Computed values

Crystal, Space group, System, Functional, Remark, Result
GaAs, -, "silicon–oxygen defect pair (Si_Ga–O_As), charge 0, Cs symmetry, atom: the defect's O, with 1 Si and 1 Ga as neighbours", r2SCAN meta-GGA, -, on-site force constant along the stiffest axis (all other atoms fixed) 32.0 eV/Å²; middle eigenvalue of the on-site force-constant matrix with all other atoms held fixed 4.13 eV/Å²; on-site force constant along the softest direction (all other atoms fixed) 2.62 eV/Å²
antipolar orthorhombic (Pbca) HfO2 with Y on 6.25% of the cation sites and compensating vacancies on 1.56% of the O sites, -, "clamped to the polar phase's (111) plane at +3% biaxial strain, in its own lowest orientation, one quasi-random Hf30Y2O63 cell", r2SCAN+rVV10, -, effective coordination of Y atoms 6.9; mean bond length of yttrium atoms 2.315 Å; effective coordination of Hf atoms 6.6; mean bond length of hafnium atoms 2.144 Å; effective coordination of O atoms 3.4; mean bond length of oxygen atoms 2.150 Å
gas-phase addition MoO2Cl2 + SiCl(CH3)3 → MoO(Si(CH3)3(O))Cl3, -, -, r2SCAN-D4//ωB97X-D3(BJ), not checked against measurements, ΔH_rxn at 298 K -35.0 kJ mol⁻¹
solid BiBr3, -, "layered structure, space group C2/m, 2 formula units per primitive cell", rev-vdW-DF2, this method missed its lab check on differences between like compounds; melting and decomposition are ignored; this functional's sublimation energies depend on the pseudopotentials, "log10 VP (Pa, 25 °C) -8.7; log10 VP (Pa, 250 °C) 1.2; log10 VP (Pa, 300 °C) 2.3; log10 VP (Pa, 350 °C) 3.2; solid–vapour equilibrium temperature at 1 Torr 565 K"
α-cristobalite SiO2(101) at a hydroxyl coverage of 4.9 nm⁻² (one OH per silanol Si), -, "reaction O-WF5* + glycol → O-WF4(OCH2CH2OH)* + HF (co-reactant's ligand exchange; following O-H* + WF6 → O-WF5* + HF; the grafted W is bonded to one O of the surface), computational cell spanning 1.63 nm^2", transition-state theory on r2SCAN+rVV10, this method missed its lab check on barriers, common logarithm of the reaction rate in s⁻¹ per open site under 1 Torr of reactant gas at 200 °C 2.4; common logarithm of the reaction rate in s⁻¹ per open site under 1 Torr of reactant gas at 300 °C 1.6; common logarithm of the reaction rate in s⁻¹ per open site under 1 Torr of reactant gas at 400 °C 1.0; lg(k/s⁻¹) for passage over the barrier from the adsorbed state at 100 °C 2.4; lg(k/s⁻¹) for passage over the barrier from the adsorbed state at 200 °C 4.1; lg(k/s⁻¹) for passage over the barrier from the adsorbed state at 300 °C 5.1
IrAl, Pm-3m, "(111) surface plane, Al atom 2.39 Å below the topmost atom on the Ir-terminated side of a relaxed 15.5 Å thick (1×1) slab, other side Al-terminated, cleaved between planes 0.86 Å apart", r2SCAN meta-GGA, r2SCAN probably overstates the clean faces' magnetism, atomic displacement along the outward surface normal from the bulk-truncated position -0.02 Å; magnitude of the lateral shift from the unrelaxed bulk position 0.00 Å; Bader charge 2.26 e; shortest Al-Ir interatomic distance 2.385 Å
pristine monoclinic HfO2(001), -, "surface Hf atom (bonded to 6 O; 0.9 Å below the adsorbate-free surface's top heavy atom) beside reacted H2O2 (split into HO2 (on Hf) and H (on O)), θ = 0.95 nm⁻²", PBEsol ΔSCF on r2SCAN+rVV10 geometries, "its lab check passed, but had no case like this; the surface is metastable, as it has a lower form; its calibration, in a metal, may not carry over; other products may be lower; less sure for a transition metal in a compound", BE(Hf 4f7/2) relative to E_vac of the surface prior to adsorption (single-line experimental calibration) 21.82 eV
Ir thermal ALD on Ir(211) with Ir(C2H4)2(acac) as precursor and N2H4 as co-reactant, -, "doses: 10 Pa for 2 s then 100 Pa for 10 s, with 5 s purges, acac: acetylacetonate", a mean-field microkinetic model on rev-vdW-DF2 (worse than guessing on published processes), "this model missed its lab check; every site acts as a step edge in the model; the model has no sink for the precursor's carbon, so any that stays limits growth; self-limited growth", net number of Ir atoms deposited per unit area per cycle at 400 °C 1.7 atoms/nm²